First-principles data

At the optB88-vdW level, diplatinum silicide (Pt2Si) (P31m) shows an average DOS within approximately ±0.4 eV of the Fermi level of 0.193 states/eV per atom.

According to OFR2, a Te_B center in vanadium diboride (VB2) (P-3m1) (site fraction 1/36) has an average DOS within approximately ±0.4 eV of the Fermi level of 0.477 states/eV per atom.

At the DFT-r2SCAN level, a Ru_Al center in nickel aluminate (NiAl2O4) (I41/amd) (site fraction 1/8) shows an average DOS within approximately ±0.4 eV of the Fermi level of 0.052 states/eV per atom, a spin polarisation near the Fermi level of -81.32 %, a cell spin magnetic moment of 9 μ_B and a largest single-site spin moment (m_max) of 1.651 μ_B.

At the DFT-PBEsol level, Hf2FeIr (P4/mmm) shows an average DOS within approximately ±0.4 eV of the Fermi level of 0.616 states/eV per atom, a spin polarisation near the Fermi level of 32.99 % and a largest single-site spin moment (m_max) of 1.044 μ_B.